First-principles data

## tetragonal Ba2In2O5 (P4/mmm), Ge_In defect, doped with 25% germanium
r²SCAN results
remark: doubtful
net spin moment of the cell: 0.375 μB
largest spin moment on one atom: 0.033 μB

## cubic Co7Al (Fm-3m), neutral Al_Co defect (next to 12 Co), supercell size: 32 atoms
GGA-PBEsol results
remark: doubtful
net spin moment of the cell: 36.29 μB